Computed values

* KBa2O6I [Fm-3m]: HSE06 hybrid DFT average volume per atom 16 Å³ per atom
* Kr (krypton) [Fm-3m], at 4 gigapascals: HISS theoretical electronic band gap 9.6 eV [experiment: Kr (solid, Fm-3m) at ambient pressure: band gap 11.7 eV (from Wannier series limit, n=2 and 3 lines, optical exciton series)]
* LiAgAlInS4 [I-4]: PET-OMat-S (machine-learned potential) lowest zone-center optical phonon frequency (negative if imaginary) 53.42 1/cm
* BaTeSe2 [P4mm]: DFT (PBEsol) unit cell dimension a 5.348 angstrom, lattice parameter c 4.244 angstrom, volumetric mass density 5.784 g/cm^3, average nearest-neighbor distance 2.922 angstrom
* TiNi4Zn2Ge [P4/mmm]: r2SCAN meta-GGA heat of formation -0.3 eV per atom
* ZrNiGe4 [P4/mmm]: PET-OMat-S (machine-learned potential) bulk modulus 98 GPa
* K4ThSe4 [C2/m]: r2SCAN meta-GGA bulk modulus 20 GPa
* ZrRhP [Pnma]: r2SCAN meta-GGA unit cell dimension a 6.518 angstrom, lattice parameter b 3.799 angstrom, lattice parameter c 7.405 angstrom, volumetric mass density 8.153 g/cm^3, average nearest-neighbor distance 2.515 angstrom
* Fe2PtNiN [P4/mmm], at 10 gigapascals: DFT-LDA magnetic moment per atom 1.2 Bohr magnetons per atom
* B2 CoGa [Pm-3m]: PBEsol+DMFT maximum dynamically screened moment of a d shell in the paramagnetic state 0.213 Bohr magnetons, maximum equal-time d-shell moment 1.371 Bohr magnetons, effective mass enhancement 1.490
* CsKH2I4 [I422]: WC hole effective mass (harmonic mean over directions) 0.916 m₀
* SrAl2ZrO6 [R32]: DFT-LDA (remark: doubtful) hole effective mass (harmonic mean over directions) 1.144 m₀
* ZrSnSe4, 2D form, both in-plane lattice constants changed by +1%: r2SCAN meta-GGA electron affinity 6.2 eV
* Sr2LaNbO6 [C2/m]: DFT (PBEsol) hole effective mass (harmonic mean over directions) 3.280 m₀, G_VRH 46.45 GPa, Hill Young's modulus EH 124.7 GPa, VRH Poisson's ratio 0.343, longitudinal sound velocity vl (polycrystalline) 5.884 km/s
* NbCo2 [P63/mmc], biaxially strained by -4.5% in the (10-10) plane, cell otherwise fixed: r2SCAN meta-GGA DOS within ~0.4 eV of EF 1.230 states/eV per atom, spin polarisation of the electronic states near the Fermi level -10.98 %, largest local spin magnetic moment μ_spin 1.563 Bohr magnetons
* Ba5As3 [P63/mcm], (0001) biaxial strain, ε = +1.5%: r2SCAN meta-GGA DOS within ~0.4 eV of EF 0.375 states/eV per atom, strain energy 3.676 meV atom⁻¹, ⟨σ∥⟩ (tension positive) 1.063 GPa